| Formula | Space group | Theory | Result |
|---|---|---|---|
| C40H28CuN2O6 | P-1 | r2SCAN+rVV10 | local magnetic moment on Cu 0.72 μB |
| orthorhombic La3Sc2Ag3 | Immm, #71 | DFT (r2SCAN) | V/N 26.9 Å^3/atom |
| tetragonal AgCu2TaS4 | I-42m, #121 | DFT (r2SCAN) | C11 94.6 GPa; C12 63.9 GPa; C13 66.3 GPa; C33 95.7 GPa; C44 20.0 GPa; C66 24.2 GPa |
| orthorhombic LiTl2NbS4 | Fddd, #70 | r2SCAN+rVV10 | hole eff. mass (c direction) 0.65 m_0; hole effective mass along b 0.82 m_0; a-axis hole effective mass 1.2 m_0 |